Sr<sub>2</sub>Bi<sub>2</sub>O<sub>5</sub> (P2<sub>1</sub>/c, #14), neutral oxygen-site vacancy (V<sub>O</sub>) (site 2 of 3), 36 atoms per supercell
functional: r²SCAN
largest shift of a host atom: 0.188 Å

Zr<sub>3</sub>PtNi<sub>2</sub>Zn<sub>3</sub> (P-62m, #189)
functional: HSE
remark: doubtful: it includes the strain energy of another functional's geometry
energy of formation: -0.57 eV/atom

LiZn<sub>2</sub>GaSe<sub>4</sub> (I-42m, #121)
functional: GGA-PBEsol
volume: 22.7 Å³/atom

Be<sub>3</sub>HgS<sub>4</sub> (P-43m, #215)
functional: MACE-MPA-0 (machine-learned potential)
longitudinal speed of sound in a polycrystal: 5.297 km/s
transverse speed of sound in a polycrystal: 2.903 km/s
elastic Debye temperature: 374.2 K

ZrTa<sub>7</sub>C<sub>4</sub> (P3m1, #156)
functional: r²SCAN
remark: doubtful
energy of mixing from Zr2C and Ta2C in the P-3m1 structure: 15.26 meV/atom

BaMgTe<sub>2</sub>O<sub>7</sub> (Ama2, #40), strontium substituting for barium (Sr<sub>Ba</sub>), 1 in every 4 substituted
functional: GGA-PBEsol
substitution energy: 0.24 eV

Re2SeTe3 (P-1)
functional: HSE
theoretical widest gap near the Fermi level: 0.920 eV
theoretical gap between filled and empty levels: 0.920 eV

Pt3Ru3MoTa (P-6m2), Ru-site Ni (NiRu), on 1 of 9 sublattice sites
functional: GGA-PBEsol
density of states within about 0.4 eV of the Fermi level: 0.628 states/eV per atom

In<sub>7</sub>GaP<sub>2</sub>As<sub>6</sub> (Pmm2, #25), neutral antisite gallium on the arsenic sublattice (Ga<sub>As</sub>) (site 2 of 4), 32 atoms per supercell
functional: HSE
theoretical gap between filled and empty levels: 0.000 eV
largest spin moment on one atom: 0.000 μB

RuPd5GeSi2 (Amm2), neutral Ge-on-Pd antisite (site 3 of 3), 36-atom cell
functional: LDA
density of states within about 0.4 eV of the Fermi level: 0.364 states/eV per atom

Hf2Ge (P-62m)
functional: vdW-DF-cx
density of states within about 0.4 eV of the Fermi level: 0.539 states/eV per atom

Gd3CuO6 (P-1), (110) surface, 8.8 Å film
functional: HISS
largest spin moment on one atom: 6.916 μB

ZrNb<sub>2</sub>N<sub>3</sub> (P-6m2, #187), neutral nitrogen-site vacancy (V<sub>N</sub>) (site 1 of 3), 48 atoms per supercell
functional: r2SCAN+rVV10
density of states within about 0.4 eV of the Fermi level: 0.320 states/eV per atom

NiCuAl<sub>2</sub>(110) surface (P4/mmm, #123), 4.1-Å-thick slab
functional: LDA (VWN)
remark: doubtful: it includes the strain energy of another functional's geometry
surface energy: 1.61 J/m2

BaRh<sub>2</sub>P<sub>2</sub> (I4/mmm, #139)
functional: LDA
density of states within about 0.4 eV of the Fermi level: 0.637 states/eV per atom

La2PbSnO6 (R3), N substituting for O (3-fold site), 1 in 24
functional: r²SCAN
lattice constant a: 6.032 Å
lattice constant c: 15.27 Å
mean distance from the doped site to its nearest neighbour: 2.130 Å
change in volume per atom: -1.306 %